Relaxed structures from a DFT study of Si on Al's site near the interface of amorphous Al2O3 on amorphous SiO2

They can include metastable forms and reference structures, such as a clean host or a free molecule. Learned potentials proposed many of the starting structures, and made any amorphous part.

A periodic cell (Al51O148Si36, charge +2, net moment 1 μB), relaxed in r2SCAN:
235
Lattice="11 0 0 0 11 0 0 0 24.3453" pbc="T T T"
Al 5.421 1.097 0.039
O 0.922 2.073 0.226
Si 7.012 7.508 0.241
O 3.825 9.009 0.239
O 4.148 2.254 0.364
Si 8.785 5.269 0.374
O 3.071 6.136 0.364
Al 5.899 4.892 0.592
Al 10.501 2.946 0.808
O 2.244 10.833 0.771
Al 0.53 0.515 1.05
O 7.569 4.439 1.14
O 5.988 6.614 1.2
Al 9.851 7.842 1.153
O 8.065 8.371 1.195
O 9.759 1.437 1.336
O 1.731 8.287 1.547
O 9.442 6.134 1.627
Al 3.715 10.258 1.554
O 5.102 0.366 1.724
O 2.575 3.487 1.696
Al 2.356 6.637 1.83
Al 4.16 2.908 2.07
O 5.377 4.127 2.093
O 10.866 3.611 2.429
Al 8.549 1.25 2.564
O 10.457 8.623 2.576
O 1.166 5.657 2.727
O 7.513 10.832 2.713
O 0.546 0.058 2.801
Al 7.454 9.08 2.8
Al 10.275 5.247 2.902
Al 5.378 6.883 2.912
Al 1.203 9.364 2.908
O 7.087 2.287 3.016
Al 1.538 3.87 3.018
Al 7.082 4.167 2.952
O 5.823 8.546 2.983
Al 6.016 0.833 3.185
O 3.612 6.651 3.2
O 3.058 9.969 3.156
O 4.258 2.109 3.682
O 8.707 4.437 3.687
O 6.324 5.686 3.913
O 1.601 2.22 4.044
O 9.395 1.286 4.101
O 8.392 8.367 4.093
Al 0.19 1.109 4.245
O 2.762 4.186 4.324
O 10.198 6.271 4.309
Al 10.213 8.009 4.282
O 0.992 8.549 4.479
Al 3.864 10.383 4.634
Al 3.056 5.871 4.744
O 5.565 10.942 4.664
Si 3.077 2.477 4.855
Al 9.107 5.21 5.297
O 2.962 0.675 5.502
Al 8.912 2.097 5.591
O 3.56 8.91 5.59
O 0.277 10.852 5.562
O 10.76 2.556 5.713
Al 6.2 5.983 5.727
O 4.392 5.777 5.833
Al 7.924 8.206 5.803
Al 1.881 8.349 5.95
Al 6.61 0.01 6.148
O 8.032 6.389 6.067
O 1.994 6.603 6.101
O 6.131 7.778 6.13
O 8.065 10.016 6.131
O 8.5 3.709 6.168
O 9.896 8.308 6.168
O 7.119 1.682 6.26
O 3.494 2.977 6.388
Al 9.828 10.205 6.523
Al 1.669 0.153 6.607
O 10.383 5.316 6.62
Al 4.759 8.614 6.832
O 9.592 1.1 6.901
O 6.072 4.544 6.896
Al 10.872 3.704 7.071
Al 7.149 3.232 7.161
Al 4.311 4.495 7.185
O 5.631 10.099 7.229
O 1.732 9.51 7.354
O 1.5 4.084 7.604
Al 9.801 6.735 7.587
O 1.348 1.366 7.807
Al 1.769 5.824 7.76
Al 2.509 2.743 8.32
O 3.455 5.662 8.345
O 10.159 10.368 8.278
O 0.429 6.849 8.415
Al 10.617 1.187 8.515
O 10.11 2.964 8.491
O 8.789 8.013 8.497
O 4.045 8.742 8.469
O 4.293 3.285 8.697
O 8.725 5.558 8.715
O 7.304 3.23 8.935
Al 2.481 9.384 9.021
Al 5.745 9.565 8.985
Al 8.953 9.582 9.306
O 7.36 10.312 9.325
Al 8.961 3.93 9.436
Al 7.754 6.892 9.376
O 6.237 7.836 9.553
O 5.095 0.058 9.718
Al 5.713 3.53 9.783
O 1.903 2.708 9.988
O 2.484 10.855 9.978
O 1.691 5.421 10.205
Al 3.593 5.37 10.202
Al 0.65 6.859 10.206
O 10.902 0.913 10.29
O 5.473 5.187 10.298
O 1.881 8.191 10.252
Al 6.7 0.581 10.533
Al 1.64 1.207 10.91
O 8.337 1.177 10.895
O 9.863 4.092 10.924
O 9.511 9.797 10.914
O 5.899 2.338 11.079
O 7.731 6.602 11.101
O 3.978 6.886 11.089
O 10.239 7.185 11.093
Al 4.067 10.808 11.137
Al 5.833 6.911 11.167
Si 9.663 0.341 11.289
Al 1.431 3.927 11.322
Si 2.889 7.983 11.613
O 3.284 4.141 11.659
O 3.644 9.316 11.889
O 5.822 10.876 11.952
O 3.122 0.972 12.093
O 7.627 3.905 12.117
Si 9.01 7 12.111
O 0.936 2.32 12.256
Si 9.194 4.232 12.407
Si 6.444 2.934 12.558
O 0.873 4.906 12.67
O 1.924 7.338 12.703
O 5.986 7.763 12.69
O 10.157 0.581 12.802
O 9.24 5.704 13.039
O 8.54 8.195 13.073
O 5.335 3.892 13.244
Si 3.723 4.04 13.257
Si 10.779 1.971 13.389
O 9.701 3.145 13.448
Si 6.113 0.218 13.517
O 6.868 1.673 13.48
Si 1.629 5.972 13.582
Si 3.27 1.115 13.739
Si 7.048 8.364 13.743
O 3.163 2.708 14.005
O 3.1 5.34 13.996
O 6.906 9.969 14.102
O 4.681 0.491 14.205
O 2.151 0.239 14.477
O 0.708 6.441 14.789
O 0.184 1.761 14.922
O 6.965 7.608 15.162
Si 1.082 0.627 15.643
O 0.232 10.357 16.096
Si 0.009 6.495 16.232
O 9.825 5.396 16.399
O 10.395 7.966 16.511
Si 6.859 7.774 16.767
O 1.85 1.248 16.896
O 7.147 9.362 17.103
O 5.401 7.274 17.246
O 1.167 6.21 17.302
Si 10.717 9.357 17.262
O 7.804 6.67 17.473
O 8.118 1.154 17.567
Si 8.832 5.454 17.692
O 1.745 3.676 17.802
O 8.159 3.959 17.893
O 3.22 8.332 17.933
O 9.444 9.972 18.02
Si 7.941 10.525 17.951
Si 1.938 2.142 18.222
Si 1.9 5.203 18.306
O 3.449 5.673 18.295
Si 4.228 7.109 18.311
O 0.784 9.161 18.444
Si 8.069 2.475 18.575
O 3.394 1.935 18.904
O 9.733 5.971 18.945
Si 2.256 9.017 19.031
O 0.86 1.578 19.328
O 6.708 2.209 19.445
O 7.154 10.585 19.366
O 2.818 10.45 19.471
O 9.248 2.452 19.718
O 1.143 5.268 19.75
O 4.714 7.267 19.868
Si 3.451 0.8 20.061
Si 6.486 0.788 20.212
Si 10.669 5.744 20.239
O 2.287 8.033 20.321
O 4.941 0.545 20.511
Si 0.922 1.363 20.945
Si 9.632 3.124 21.15
O 9.818 4.696 21.113
Si 3.643 7.543 21.064
O 2.512 1.309 21.317
O 10.856 6.958 21.265
O 0.283 0.015 21.584
O 0.064 2.534 21.639
O 7.138 0.721 21.672
O 4.236 8.767 21.945
O 3.381 6.282 22.014
O 8.482 2.856 22.262
O 9.831 9.043 22.311
Si 10.944 7.857 22.57
Si 7.921 1.462 22.838
Si 10.325 10.489 22.773
O 1.434 8.428 22.866
O 9.175 0.512 23.187
O 2.504 4.081 23.172
Si 3.47 5.359 23.331
Si 4.849 9.278 23.307
O 5.043 10.846 23.321
O 5.023 4.87 23.509
O 6.24 8.478 23.617
O 7.881 6.331 23.85
O 10.468 7.255 24.009
O 7.012 1.706 24.157
O 9.845 4.222 24.208
Al 2.49 2.857 24.338
Al 1.878 9.211 24.322
O 0.072 10.219 24.253

A periodic cell (Al51O148Si36, charge +1), relaxed in r2SCAN:
235
Lattice="11 0 0 0 11 0 0 0 24.3453" pbc="T T T"
O 0.906 2.048 0.212
Si 6.961 7.434 0.239
O 3.808 8.992 0.153
O 3.071 6.1 0.306
O 4.123 2.082 0.357
Si 8.693 5.179 0.351
Al 5.804 4.792 0.644
O 2.254 10.812 0.714
Al 10.444 2.889 0.751
Al 0.534 0.468 1
Al 9.814 7.76 1.121
O 7.492 4.377 1.153
O 5.919 6.538 1.185
O 8.035 8.303 1.172
O 9.76 1.376 1.346
O 5.308 0.059 1.513
O 1.783 8.261 1.495
Al 3.734 10.219 1.516
O 9.379 6.061 1.57
O 2.619 3.468 1.674
Al 2.334 6.588 1.768
Al 4.13 2.706 2.075
O 5.315 3.982 2.135
O 10.775 3.621 2.329
O 10.486 8.495 2.532
Al 8.597 1.244 2.632
O 1.096 5.631 2.57
O 0.486 10.913 2.714
Al 7.455 9.045 2.776
O 7.609 10.795 2.776
Al 1.46 3.846 2.893
Al 10.214 5.227 2.869
Al 5.33 6.854 2.9
O 5.836 8.49 2.943
Al 1.242 9.281 2.867
O 7.125 2.232 3.008
Al 7.04 4.105 2.974
Al 6.006 0.746 3.076
O 3.024 10.041 3.123
O 3.551 6.595 3.195
O 4.333 1.539 3.345
O 8.65 4.451 3.724
O 1.497 2.183 3.792
O 6.252 5.647 3.876
Al 0.247 0.944 4.114
O 9.526 1.434 4.149
O 8.412 8.343 4.064
O 10.219 6.243 4.284
Al 10.221 7.986 4.274
O 2.366 4.255 4.45
O 0.984 8.539 4.462
Al 3.771 10.973 4.46
O 5.599 10.947 4.669
Al 2.969 5.898 4.779
Si 2.107 2.774 5.316
Al 9.116 5.249 5.314
O 2.694 0.989 5.552
O 3.5 9.337 5.559
O 0.261 10.84 5.553
Al 8.873 1.984 5.678
Al 6.134 6.001 5.679
O 4.347 5.682 5.791
Al 7.876 8.211 5.754
O 0.541 2.867 5.876
Al 1.943 8.532 5.914
O 7.929 6.38 5.984
Al 6.629 0.065 6.103
O 6.037 7.834 6.059
O 8.063 10.031 6.073
O 7.129 1.758 6.244
O 8.753 3.651 6.238
O 2.07 6.776 6.153
O 9.856 8.292 6.193
O 3.152 3.19 6.59
O 10.37 5.469 6.648
Al 9.788 10.258 6.59
Al 1.578 0.221 6.698
Al 4.737 8.865 6.702
O 6.089 4.526 6.843
O 9.6 1.083 6.933
Al 7.252 3.304 7.181
Al 10.848 3.858 7.166
Al 4.311 4.519 7.234
O 5.718 10.204 7.266
O 1.7 9.574 7.398
Al 9.892 6.889 7.618
Al 1.829 5.978 7.812
O 1.366 4.301 7.929
O 1.324 1.392 7.955
O 10.21 10.341 8.337
Al 2.428 2.879 8.38
O 3.506 5.736 8.389
O 4.058 8.838 8.393
Al 10.557 1.214 8.518
O 10.075 2.998 8.526
O 0.486 6.978 8.482
O 8.816 8.053 8.554
O 4.314 3.347 8.742
O 8.738 5.591 8.728
O 7.318 3.289 8.958
Al 2.503 9.447 9.023
Al 5.766 9.579 8.978
Al 7.77 6.918 9.38
Al 8.993 9.612 9.369
O 7.383 10.31 9.388
Al 8.973 3.982 9.486
O 6.244 7.849 9.554
O 5.116 0.061 9.753
Al 5.73 3.567 9.815
O 2.503 10.891 10.032
O 1.932 2.779 10.075
Al 3.628 5.428 10.248
O 10.89 0.974 10.325
O 1.751 5.52 10.335
Al 0.705 6.938 10.267
O 1.942 8.262 10.292
O 5.508 5.224 10.352
Al 6.713 0.586 10.562
O 8.333 1.221 10.926
Al 1.639 1.254 10.926
O 9.866 4.151 10.976
O 9.526 9.848 10.985
O 5.915 2.379 11.118
O 7.772 6.659 11.115
O 4.026 6.953 11.115
Al 5.869 6.951 11.172
O 10.29 7.245 11.151
Al 4.073 10.849 11.164
Si 9.667 0.4 11.327
Al 1.476 3.985 11.391
O 3.327 4.194 11.729
Si 2.938 8.041 11.651
O 3.668 9.377 11.973
O 5.833 10.916 11.993
O 3.15 1.036 12.115
Si 9.04 7.056 12.136
O 7.637 3.948 12.181
O 0.949 2.357 12.307
Si 9.203 4.288 12.458
Si 6.46 2.961 12.598
O 1.976 7.372 12.733
O 6.012 7.816 12.686
O 10.138 0.648 12.849
O 0.903 4.93 12.756
O 9.251 5.766 13.078
O 8.565 8.255 13.093
O 5.359 3.905 13.321
Si 3.75 4.075 13.321
Si 10.785 2.026 13.429
O 6.886 1.699 13.524
O 9.722 3.212 13.508
Si 6.117 0.251 13.554
Si 1.674 6.02 13.621
Si 7.067 8.402 13.745
Si 3.278 1.154 13.756
O 3.169 2.742 14.06
O 3.134 5.38 14.066
O 6.9 9.993 14.147
O 4.685 0.531 14.245
O 2.144 0.258 14.459
O 0.747 6.534 14.809
O 0.189 1.792 14.964
O 6.984 7.581 15.13
Si 1.087 0.633 15.636
O 0.223 10.371 16.097
Si 0.017 6.523 16.232
O 9.834 5.415 16.351
O 10.396 7.981 16.554
Si 6.877 7.748 16.729
O 1.891 1.219 16.885
O 7.199 9.332 17.035
O 5.411 7.265 17.204
O 1.156 6.2 17.31
Si 10.731 9.38 17.281
O 8.138 1.135 17.507
O 7.806 6.646 17.456
Si 8.844 5.434 17.645
O 1.735 3.651 17.788
O 8.164 3.94 17.808
O 3.232 8.31 17.906
Si 7.945 10.51 17.896
O 9.454 9.979 18.05
Si 1.95 2.118 18.205
O 3.453 5.639 18.226
Si 1.902 5.179 18.285
Si 4.235 7.075 18.263
O 0.823 9.209 18.444
Si 8.1 2.462 18.506
O 3.401 1.922 18.897
O 9.745 5.919 18.908
Si 2.293 9 19.023
O 7.064 10.562 19.25
O 0.875 1.53 19.297
O 6.758 2.199 19.402
O 2.903 10.408 19.49
O 9.305 2.473 19.618
O 1.161 5.251 19.737
O 4.722 7.187 19.82
Si 3.472 0.796 20.063
Si 6.507 0.775 20.156
Si 10.68 5.728 20.211
O 2.301 7.972 20.278
O 4.968 0.628 20.525
Si 0.922 1.329 20.916
Si 3.65 7.452 21.021
Si 9.639 3.108 21.081
O 9.844 4.679 21.093
O 10.835 6.965 21.211
O 2.509 1.29 21.302
O 0.285 10.976 21.532
O 7.259 0.608 21.557
O 0.054 2.499 21.595
O 4.253 8.666 21.89
O 3.39 6.179 21.957
O 8.442 2.827 22.127
O 9.81 9.035 22.276
Si 10.923 7.844 22.538
Si 7.929 1.431 22.745
Si 10.325 10.475 22.734
O 1.421 8.397 22.819
O 5.063 10.788 23.137
O 9.222 0.552 23.154
O 2.497 4.003 23.154
Si 4.853 9.228 23.239
Si 3.464 5.282 23.299
O 5.002 4.764 23.515
O 6.22 8.412 23.6
O 7.825 6.265 23.831
O 6.974 1.685 24.014
O 10.449 7.23 23.965
O 9.721 4.122 24.137
O 0.083 10.194 24.193
Al 5.433 0.969 24.291
Al 2.502 2.786 24.332
Al 1.897 9.189 24.266

A periodic cell (Al51O148Si36, charge +3), relaxed in r2SCAN:
235
Lattice="11 0 0 0 11 0 0 0 24.3453" pbc="T T T"
Al 5.441 1.087 0.042
O 0.95 2.056 0.195
Si 7.017 7.482 0.219
O 3.844 8.968 0.239
O 4.168 2.242 0.37
Si 8.793 5.253 0.362
O 3.119 6.093 0.372
Al 5.907 4.862 0.592
O 2.266 10.805 0.739
Al 10.534 2.938 0.765
Al 0.557 0.487 0.978
O 7.584 4.412 1.143
Al 9.863 7.819 1.124
O 6.001 6.59 1.196
O 8.078 8.353 1.167
O 9.79 1.418 1.276
O 1.75 8.257 1.527
Al 3.733 10.238 1.532
O 9.422 6.123 1.629
O 5.109 0.364 1.743
O 2.569 3.446 1.704
Al 2.373 6.611 1.811
Al 4.156 2.876 2.083
O 5.393 4.082 2.099
O 10.86 3.6 2.402
Al 8.569 1.248 2.484
O 10.474 8.599 2.55
O 0.569 0.017 2.741
O 1.161 5.651 2.707
O 7.559 10.817 2.7
Al 7.479 9.058 2.76
Al 7.08 4.165 2.948
Al 10.28 5.235 2.878
Al 5.379 6.884 2.896
Al 1.229 9.324 2.875
Al 1.526 3.87 3.005
O 5.845 8.545 2.967
O 7.119 2.261 3.087
O 3.066 9.962 3.141
Al 6.064 0.779 3.171
O 3.614 6.644 3.203
O 4.183 2.113 3.708
O 8.71 4.395 3.71
O 6.329 5.686 3.902
O 9.448 1.355 4.028
O 1.497 2.26 4.13
O 8.412 8.376 4.076
Al 0.207 1.018 4.153
Al 10.225 7.996 4.246
O 2.723 4.195 4.336
O 10.193 6.261 4.287
O 0.991 8.551 4.473
Al 3.846 10.416 4.623
O 5.564 10.955 4.667
Al 3.045 5.876 4.75
Si 3.025 2.499 4.878
Al 9.089 5.25 5.286
Al 8.723 2.179 5.396
O 2.922 0.686 5.502
O 0.251 10.847 5.541
O 3.542 8.953 5.601
Al 6.184 5.994 5.713
O 4.386 5.777 5.834
Al 7.898 8.22 5.769
O 10.7 2.413 5.945
O 8.007 6.415 6.05
Al 1.877 8.36 5.956
Al 6.606 0.02 6.148
O 1.994 6.618 6.122
O 6.112 7.806 6.095
O 8.092 10.066 6.077
O 8.499 3.742 6.156
O 9.899 8.301 6.16
O 7.139 1.698 6.261
O 3.444 2.994 6.415
Al 9.849 10.129 6.459
Al 1.641 0.166 6.616
O 10.353 5.355 6.617
O 9.792 1.469 6.692
Al 4.752 8.64 6.828
O 6.073 4.543 6.877
Al 7.173 3.266 7.196
Al 10.806 3.784 7.175
Al 4.315 4.504 7.196
O 5.647 10.11 7.233
O 1.679 9.525 7.367
O 1.459 4.111 7.625
Al 9.802 6.77 7.612
O 1.338 1.383 7.817
Al 1.778 5.847 7.802
O 9.991 10.601 8.16
Al 2.509 2.768 8.319
O 3.464 5.665 8.356
O 0.423 6.872 8.43
O 8.8 8.081 8.487
O 4.03 8.771 8.458
Al 10.65 1.276 8.572
O 10.065 3.01 8.568
O 4.301 3.29 8.694
O 8.724 5.611 8.736
O 7.298 3.276 8.96
Al 2.472 9.406 9.036
Al 5.723 9.593 9.001
Al 8.921 9.677 9.26
O 7.327 10.363 9.318
Al 7.772 6.966 9.406
Al 8.921 3.992 9.519
O 6.238 7.877 9.569
O 5.074 0.082 9.733
Al 5.694 3.554 9.806
O 1.888 2.727 9.986
O 2.476 10.874 9.989
O 1.688 5.445 10.196
Al 3.589 5.397 10.228
Al 0.645 6.883 10.236
O 10.919 0.927 10.303
O 5.463 5.21 10.315
O 1.878 8.212 10.261
Al 6.686 0.614 10.55
O 9.541 9.822 10.847
Al 1.656 1.23 10.935
O 8.342 1.19 10.883
O 9.883 4.141 10.963
O 5.905 2.357 11.088
O 7.725 6.623 11.117
O 3.975 6.918 11.101
O 10.223 7.2 11.103
Al 5.831 6.936 11.193
Al 4.068 10.827 11.163
Si 9.666 0.355 11.288
Al 1.418 3.945 11.33
Si 2.881 8.008 11.633
O 3.275 4.159 11.661
O 3.633 9.341 11.912
O 5.823 10.896 11.967
O 3.132 1.006 12.099
O 7.646 3.916 12.113
Si 9.003 7.027 12.136
O 0.929 2.334 12.268
Si 9.207 4.261 12.451
Si 6.453 2.959 12.57
O 0.864 4.93 12.669
O 1.901 7.353 12.701
O 5.987 7.784 12.716
O 10.147 0.589 12.801
O 9.224 5.736 13.074
O 8.536 8.24 13.071
O 5.338 3.919 13.236
Si 3.723 4.063 13.263
Si 10.775 1.972 13.408
Si 6.115 0.243 13.535
O 6.878 1.695 13.484
O 9.708 3.158 13.475
Si 1.62 5.988 13.592
Si 3.27 1.141 13.752
Si 7.051 8.39 13.77
O 3.161 2.735 14.011
O 3.099 5.367 13.989
O 6.903 9.994 14.124
O 4.684 0.526 14.216
O 2.149 0.248 14.46
O 0.695 6.437 14.797
O 0.172 1.735 14.936
O 6.998 7.632 15.184
Si 1.083 0.598 15.643
O 0.255 10.309 16.08
Si 10.994 6.472 16.243
O 9.815 5.366 16.407
O 10.364 7.938 16.508
Si 6.866 7.762 16.795
O 1.855 1.211 16.895
O 5.4 7.247 17.23
O 7.133 9.345 17.176
O 1.16 6.188 17.305
Si 10.714 9.325 17.251
O 7.801 6.644 17.491
O 8.095 1.136 17.587
Si 8.829 5.427 17.707
O 1.771 3.65 17.759
O 8.163 3.933 17.927
O 3.222 8.309 17.924
O 9.46 9.975 18.007
Si 7.952 10.513 17.993
Si 1.947 2.123 18.209
Si 1.907 5.17 18.29
O 3.45 5.653 18.291
Si 4.231 7.087 18.3
O 0.77 9.094 18.435
Si 8.047 2.449 18.601
O 3.396 1.905 18.901
O 9.741 5.946 18.95
Si 2.244 8.978 19.017
O 0.856 1.588 19.318
O 2.766 10.427 19.45
O 6.672 2.193 19.454
O 7.239 10.588 19.452
O 1.147 5.194 19.735
O 9.209 2.388 19.766
O 4.728 7.253 19.855
Si 3.442 0.753 20.04
Si 6.472 0.777 20.234
Si 10.681 5.681 20.232
O 2.294 8 20.314
O 4.93 0.445 20.461
Si 0.924 1.332 20.927
Si 3.658 7.527 21.049
O 9.811 4.646 21.105
Si 9.634 3.075 21.175
O 2.513 1.263 21.307
O 10.901 6.875 21.272
O 0.268 10.976 21.54
O 7.021 0.796 21.739
O 0.073 2.491 21.654
O 4.236 8.762 21.935
O 3.421 6.272 22.016
O 8.53 2.813 22.34
O 9.86 8.965 22.287
Si 10.976 7.79 22.559
Si 10.326 10.425 22.724
Si 7.926 1.424 22.877
O 1.461 8.366 22.861
O 9.134 0.396 23.147
O 2.525 4.068 23.163
Si 3.504 5.336 23.317
Si 4.856 9.255 23.296
O 5.032 10.825 23.355
O 5.052 4.83 23.501
O 6.249 8.456 23.6
O 7.883 6.302 23.837
O 10.492 7.198 24.005
O 7.065 1.644 24.247
O 9.872 4.228 24.199
O 0.092 10.184 24.207
Al 2.517 2.842 24.321
Al 1.905 9.177 24.294

A periodic cell (Al51O148Si36, charge +1), relaxed in r2SCAN:
235
Lattice="11 0 0 0 11 0 0 0 24.3453" pbc="T T T"
O 2.898 6.26 0.144
Al 2.414 8.139 0.097
Al 5.271 1.02 0.218
Al 2.504 3.005 0.189
Si 7.131 7.364 0.224
Si 8.928 5.108 0.413
O 4.221 8.564 0.37
O 1.133 1.956 0.526
Al 6.022 4.731 0.59
O 3.988 2.169 0.706
O 2.392 10.093 0.693
Al 1.005 0.168 0.769
Al 10.582 2.794 0.924
O 9.434 1.585 1.211
O 7.686 4.311 1.178
O 6.083 6.478 1.159
Al 9.856 7.731 1.22
O 8.09 8.253 1.244
Al 3.907 9.86 1.622
O 2.658 4.049 1.693
O 9.573 6.001 1.661
O 1.832 7.699 1.741
O 5.108 0.156 1.807
Al 2.423 5.952 1.941
O 5.466 4.051 2.119
Al 4.04 3.104 2.312
O 10.979 3.599 2.475
O 0.706 10.784 2.515
Al 8.515 1.244 2.577
O 10.511 8.526 2.584
Al 1.318 9.036 2.821
Al 7.405 9.06 2.795
O 7.511 10.808 2.769
Al 5.44 6.737 2.874
O 5.777 8.447 2.9
Al 7.136 4.072 3.013
Al 10.254 5.147 3.042
O 7.087 2.228 3.171
O 3.74 6.303 3.151
O 3.106 9.708 3.183
Al 5.955 0.804 3.262
O 1.317 5.481 3.417
O 4.327 1.983 3.719
Al 1.201 3.645 3.773
O 8.769 4.284 3.762
Al 0.345 0.698 3.932
O 9.684 1.343 3.936
O 6.417 5.614 3.91
O 1.667 1.895 4.085
O 8.362 8.414 4.096
O 10.041 6.306 4.304
Al 10.18 8.029 4.323
O 2.868 3.862 4.427
O 0.981 8.482 4.502
Al 2.912 5.694 4.698
Al 3.9 10.167 4.659
O 5.553 10.801 4.682
Si 3.177 2.213 4.965
Al 9.465 2.442 5.306
O 10.995 3.448 5.264
Al 9.076 5.252 5.384
O 3.039 0.501 5.54
O 0.284 10.795 5.464
O 4.338 5.621 5.746
Al 6.162 5.944 5.715
O 3.525 8.773 5.661
Al 7.861 8.228 5.805
Al 1.836 8.265 5.989
O 8.509 3.668 6.138
O 7.951 6.412 6.051
O 6.045 7.731 6.112
O 7.977 10.054 6.127
Al 6.5 0.025 6.234
O 1.99 6.538 6.178
O 9.836 8.355 6.177
Al 9.7 10.445 6.429
O 3.521 2.776 6.516
Al 1.632 0.093 6.582
O 9.632 1.295 6.634
O 6.625 1.674 6.551
O 10.323 5.513 6.696
O 6.103 4.555 6.919
Al 4.705 8.506 6.925
Al 0.023 3.97 6.984
Al 7.159 3.171 7.13
Al 4.344 4.494 7.191
O 5.58 9.989 7.26
O 1.686 9.485 7.369
O 1.643 4.184 7.58
Al 9.845 6.942 7.614
O 1.318 1.423 7.665
Al 1.883 5.907 7.92
Al 2.566 2.733 8.232
O 10.088 10.535 8.166
Al 10.551 1.336 8.307
O 10.197 3.141 8.336
O 3.612 5.794 8.343
O 0.48 6.979 8.45
O 8.77 8.139 8.509
O 3.985 8.733 8.554
O 8.75 5.711 8.735
O 4.308 3.418 8.76
O 7.385 3.321 8.921
Al 2.421 9.384 9.039
Al 5.699 9.607 9.009
Al 8.926 9.734 9.217
Al 9.014 4.058 9.317
O 7.309 10.395 9.31
Al 7.762 7.006 9.396
O 6.222 7.907 9.6
O 5.041 0.123 9.7
Al 5.805 3.621 9.752
O 1.934 2.734 9.905
O 2.421 10.876 9.961
O 10.845 1.063 10.149
O 1.752 5.472 10.062
Al 3.701 5.402 10.168
Al 0.663 6.902 10.236
O 5.557 5.255 10.342
O 1.886 8.22 10.332
Al 6.663 0.66 10.497
Al 1.585 1.257 10.819
O 9.537 9.892 10.813
O 8.297 1.245 10.881
O 9.834 4.156 10.86
O 5.903 2.41 11.05
O 7.758 6.716 11.124
O 3.998 6.9 11.146
O 10.281 7.267 11.142
Al 4.029 10.855 11.112
Si 9.659 0.441 11.177
Al 1.48 3.973 11.224
Al 5.863 6.97 11.214
O 3.295 4.182 11.624
Si 2.923 8.018 11.656
O 3.686 9.356 11.886
O 5.807 10.939 11.925
O 3.071 0.997 12.065
O 7.609 3.982 12.14
Si 9.036 7.076 12.133
O 0.94 2.405 12.176
Si 9.186 4.293 12.349
Si 6.435 2.99 12.537
O 0.896 5.04 12.507
O 10.199 0.641 12.685
O 1.985 7.428 12.806
O 6.017 7.789 12.766
O 9.255 5.75 13.021
O 8.577 8.261 13.116
O 5.311 3.919 13.241
Si 3.701 4.054 13.229
Si 10.787 2.024 13.305
O 9.728 3.209 13.383
Si 6.101 0.275 13.485
O 6.853 1.729 13.465
Si 1.617 6.009 13.553
Si 3.242 1.129 13.705
Si 7.085 8.436 13.785
O 3.128 2.723 13.969
O 3.055 5.328 13.991
O 6.91 10.046 14.095
O 4.662 0.528 14.172
O 2.141 0.247 14.471
O 0.154 1.758 14.842
O 0.645 6.372 14.764
O 7.045 7.748 15.243
Si 1.054 0.658 15.61
O 0.24 10.392 16.145
Si 10.954 6.529 16.206
O 10.328 8.011 16.413
O 9.771 5.445 16.454
O 1.799 1.348 16.838
Si 6.85 7.859 16.841
O 5.371 7.309 17.201
O 1.115 6.31 17.295
O 7.066 9.434 17.298
Si 10.67 9.353 17.251
O 8.128 1.206 17.639
O 7.774 6.745 17.565
O 1.703 3.779 17.686
Si 8.806 5.523 17.766
O 3.188 8.361 17.917
O 8.146 4.024 17.969
O 9.422 9.991 18.034
Si 7.938 10.598 18.084
Si 1.843 2.255 18.155
Si 1.844 5.273 18.274
O 3.4 5.729 18.29
Si 4.206 7.148 18.276
O 0.69 8.985 18.437
Si 7.973 2.537 18.627
O 3.267 2.019 18.89
O 9.71 6.041 19.013
Si 2.181 9.004 18.998
O 0.706 1.776 19.233
O 6.495 2.286 19.283
O 2.578 10.525 19.271
O 7.249 10.756 19.559
O 1.098 5.26 19.725
O 4.74 7.314 19.817
Si 3.288 0.791 19.95
O 9.017 2.472 19.894
Si 6.303 0.933 20.18
O 4.791 0.405 20.264
Si 10.651 5.752 20.297
O 2.34 8.114 20.351
Si 0.746 1.404 20.828
Si 3.691 7.534 21.039
O 2.329 1.217 21.215
O 9.746 4.722 21.15
O 10.902 0.098 21.252
Si 9.537 3.154 21.282
O 10.951 6.903 21.357
O 6.612 1.269 21.704
O 0.01 2.577 21.663
O 3.452 6.18 21.885
O 4.313 8.641 22.044
O 9.901 9.003 22.243
O 8.478 2.888 22.482
Si 0.006 7.874 22.631
Si 10.105 10.56 22.573
O 8.684 0.284 22.839
Si 7.67 1.535 22.875
O 1.525 8.299 22.981
O 2.541 4.007 23.166
Si 3.48 5.309 23.239
Si 5.042 9.114 23.369
O 6.477 8.344 23.505
O 5.055 10.689 23.504
O 4.994 4.825 23.599
O 8.018 6.17 23.88
O 10.917 10.63 23.948
O 10.474 7.293 24.052
O 6.788 1.769 24.222
O 10.072 4.139 24.272
